Calculated properties

With DFT-r2SCAN, we obtain for the (100) surface of Sc3IrAg2 [Cmmm] (ending in Sc3IrAg2 over Sc3IrAg2) an outward relaxation of surface Ir atoms relative to the slab center of -0.31 Å.

With DFT-r2SCAN, we obtain for a (20$\bar{1}$) slab of Mg$_8$IrAu$_2$ [C2/m] (outermost layer Mg, subsurface Au) an outward relaxation of surface Mg atoms relative to the slab center of -0.03 Å.

Calculations on a (101) slab of ZnHfN$_2$ [I4$_1$/amd] (outermost layer ZnN, subsurface HfN) with DFT-r2SCAN yield an outward relaxation of surface N atoms relative to the slab center of -0.04 Å and an outward relaxation of surface Zn atoms relative to the slab center of -0.27 Å.

With DFT-r2SCAN, we obtain for the (100) surface of Y3RuPd2 [P4/mmm] (ending in half a plane of Y over RuPd2) an outward relaxation of surface Y atoms relative to the slab center of -0.25 Å.

Calculations on the (011) surface of CsTmSiS4 [P212121] (ending in S (out of 3 S) over half a plane of Tm, S, Si, 2 S (out of 3 S) and Cs) with r2SCAN+rVV10 yield an outward relaxation of surface S atoms relative to the slab center of -0.12 Å.

With r2SCAN+rVV10, we obtain for a (10$\bar{1}$1) slab of BaCa$_2$Te$_3$ [P$\bar{3}$m1] (outermost layer half a layer of Te, subsurface Ca, Te and Ba) an outward relaxation of surface Te atoms relative to the slab center of -0.07 Å.

Calculations on a (11$\bar{2}$0) slab of LiNbO3-type ZnTiO$_3$ [R3c] (outermost layer half a layer of O, subsurface half a layer of O and O) with DFT-r2SCAN yield an outward relaxation of surface O atoms relative to the slab center of -0.69 Å.

Calculations on TmFe4B(10-11) [P6/mmm] (half a layer of Tm termination above Fe) with DFT-r2SCAN yield an outward relaxation of surface Tm atoms relative to the slab center of -0.11 Å.